Sc2InGaN4 (R3m) was studied in r2SCAN meta-GGA, where its lowest optical phonon frequency at Γ (imaginary shown as negative) equals 103.8 cm^-1 and its lattice thermal conductivity perpendicular to the c axis at 300 K equals 6.553 W m⁻¹ K⁻¹.
InScB2N4 (I-42m, No. 121) was studied in PET-OMAD-S (machine-learned potential), where its lowest optical phonon frequency at Γ (imaginary shown as negative) equals 213.0 cm^-1.
Within r2SCAN meta-GGA, NaAgLiSb (P6_3mc, No. 186) (under biaxial strain of -1% in the (0001) plane) is found to have a lowest optical phonon frequency at Γ (imaginary shown as negative) of 42.97 cm^-1.
Within MACE-MPA-0 (machine-learned potential), InAlAsSb (Pmm2, No. 25) (under uniaxial strain of +2.4% in the [010] direction, other dimensions fixed) is found to have a lowest optical phonon frequency at Γ (imaginary shown as negative) of 40.27 cm^-1.
Within MACE-MPA-0 (machine-learned potential), AuCuGa2O4 (P-6m2, No. 187) (8 GPa) is found to have a lowest optical phonon frequency at Γ (imaginary shown as negative) of 44.81 cm^-1.
SrPbF6 (R-3, No. 148) was studied in r2SCAN meta-GGA, where its lowest optical phonon frequency at Γ (imaginary shown as negative) equals 89.21 cm^-1, its relative permittivity ε_r (electronic contribution, averaged over directions) equals 2.622, its long-wavelength refractive index n_∞ averaged over polarisation directions equals 1.619 and its birefringence n_∥ − n_⊥ relative to the optic axis equals 0.077.
Within MACE-MPA-0 (machine-learned potential), Zr2ZnIn (I4/mmm) is found to have a lowest optical phonon frequency at Γ (imaginary shown as negative) of 111.5 cm^-1.
TiAs2O6F2 (P-3, No. 147) was studied in SevenNet-0+D3(BJ) (machine-learned potential), where its lowest optical phonon frequency at Γ (imaginary shown as negative) equals 89.78 cm^-1.
AcHgO6I (P312, No. 149) (+3% biaxial (10-10) strain at constant perpendicular cell length) was studied in r2SCAN meta-GGA, where its lowest optical phonon frequency at Γ (imaginary shown as negative) equals 38.04 cm^-1, its relative permittivity ε_r (electronic contribution, averaged over directions) equals 3.833 and its long-wavelength refractive index n_∞ averaged over polarisation directions equals 1.958.
Na2GaAlO4 (I-4) was studied in HSE06 hybrid DFT, where its lowest optical phonon frequency at Γ (imaginary shown as negative) equals 145.3 cm^-1.
Within HSE06 hybrid DFT, Cd2Zn3S2Te3 (R3m, No. 160) is found to have a lowest optical phonon frequency at Γ (imaginary shown as negative) of 26.62 cm^-1.
In2GaAsSb2 (P3m1) (-1.5% biaxial strain in the (0001) plane) was studied in SevenNet-0+D3(BJ) (machine-learned potential), where its lowest optical phonon frequency at Γ (imaginary shown as negative) equals 19.53 cm^-1.
V2Ni2PtPd (Pmm2) (-1.5% biaxial strain in the (100) plane) was studied in DFT (PBEsol), where its lowest optical phonon frequency at Γ (imaginary shown as negative) equals 81.44 cm^-1.
Within HSEsol, RhNi2Sn (P4/mmm) is found to have a lowest optical phonon frequency at Γ (imaginary shown as negative) of 136.6 cm^-1.
Cu2MgGeS2Te2 (Fmm2, No. 42) was studied in DFT (PBEsol), where its lowest optical phonon frequency at Γ (imaginary shown as negative) equals 47.90 cm^-1.
SnSTe (C2/m) was studied in r²SCAN+rVV10, where its lowest optical phonon frequency at Γ (imaginary shown as negative) equals 60.47 cm^-1.